We ran r²SCAN+rVV10 on a neutral Ag vacancy in monoclinic Tl3AgTe2 (thallium silver telluride) (space group P21/c) and found that its change in total cell magnetization due to one vacancy is 0.00 μ_B.

When a neutral Ag vacancy in trigonal ScAgPo2 (space group P3m1) is calculated with r²SCAN+rVV10, the change in total cell magnetization due to one vacancy is 0.00 μ_B.

We ran r2SCAN meta-GGA on a neutral O vacancy in tetragonal Ag2MgGeO4 (space group I-4) and found that its change in total cell magnetization due to one vacancy is 0.00 μ_B.

When a neutral Ag vacancy in AgCuInGaTe4 (space group I-4) is calculated with r2SCAN meta-GGA, the change in total cell magnetization due to one vacancy is 0.00 μ_B.

We ran r2SCAN meta-GGA on a neutral W vacancy in Ba2W2N5 (space group C2/m) and found that its change in total cell magnetization due to one vacancy is 0.00 μ_B.

We ran r2SCAN meta-GGA on a neutral O vacancy in cubic PrPd3O4 (praseodymium palladium oxide) (space group Pm-3n) (remark: 4f moments left out) and found that its change in total cell magnetization due to one vacancy is 0.00 μ_B.

When a neutral Fe vacancy in cubic Co2FeSi (cobalt iron silicide) (space group Fm-3m) is calculated with r2SCAN meta-GGA, the change in total cell magnetization due to one vacancy is -7.59 μ_B.

When a neutral O vacancy in ilmenite-type ZnTiO3 (space group R-3) is calculated with HSE06 hybrid DFT, the change in total cell magnetization due to one vacancy is 0.00 μ_B.

We ran r2SCAN meta-GGA on a neutral O vacancy in cubic Ca6TiO8 (calcium titanium oxide) (space group Fm-3m) and found that its change in total cell magnetization due to one vacancy is 0.00 μ_B.

We ran r²SCAN+rVV10 on a neutral Se vacancy in Ag2HgSnSeS3 (space group Cm) and found that its change in total cell magnetization due to one vacancy is 0.00 μ_B.

We ran r2SCAN meta-GGA on a neutral Cu vacancy in La2Cu2Ag (space group P4/mbm) and found that its change in total cell magnetization due to one vacancy is 0.00 μ_B.

We ran r2SCAN meta-GGA on a neutral O vacancy in tetragonal Ba3Lu2O6 (barium lutetium oxide) (space group I4/mmm) and found that its change in total cell magnetization due to one vacancy is 0.00 μ_B.

When a neutral Nb vacancy in monoclinic TaNbO4 (tantalum niobium oxide) (space group C2/m) is calculated with r2SCAN meta-GGA, the change in total cell magnetization due to one vacancy is 1 μ_B.

When a neutral O vacancy in orthorhombic CaB2O4 (calcium metaborate) (space group Pbcn) is calculated with r2SCAN meta-GGA, the change in total cell magnetization due to one vacancy is 0.00 μ_B.

We ran r²SCAN+rVV10 on a neutral Ag vacancy in AgSbTe2 (space group R-3m) and found that its change in total cell magnetization due to one vacancy is 0.00 μ_B.

We ran r2SCAN meta-GGA on a neutral O vacancy in ZnMoO4 (space group P2/c) and found that its change in total cell magnetization due to one vacancy is 0.36 μ_B.

When a neutral Cu vacancy in sulvanite Cu3VS4 is calculated with r2SCAN meta-GGA, the change in total cell magnetization due to one vacancy is 0.00 μ_B.

When a neutral O vacancy in triclinic TiSn4O10 (titanium tin oxide) (space group P-1) is calculated with r2SCAN meta-GGA, the change in total cell magnetization due to one vacancy is 0.00 μ_B.

We ran r2SCAN meta-GGA on a neutral Zn vacancy in rhombohedral Zn2TeSe (space group R3m) and found that its change in total cell magnetization due to one vacancy is 0.00 μ_B.

When a neutral Cu vacancy in CuInSeS (space group I212121) is calculated with r2SCAN meta-GGA, the change in total cell magnetization due to one vacancy is 0.00 μ_B.

When a neutral Zr vacancy in orthorhombic Zr2Au3Al4 intermetallic (space group Cmce) is calculated with r2SCAN meta-GGA, the change in total cell magnetization due to one vacancy is 0.00 μ_B.

When a neutral Te vacancy in BiSc4Te3 (space group I4/mmm) is calculated with r²SCAN+rVV10, the change in total cell magnetization due to one vacancy is 0.00 μ_B.

We ran r2SCAN meta-GGA on a neutral Zn vacancy in orthorhombic Ba2ZnS3 (barium zinc sulfide) (space group Pnma) and found that its change in total cell magnetization due to one vacancy is 0.00 μ_B.

When a neutral Nb vacancy in monoclinic InNbO4 (indium orthoniobate) (space group C2/m) is calculated with r2SCAN meta-GGA, the change in total cell magnetization due to one vacancy is 1 μ_B.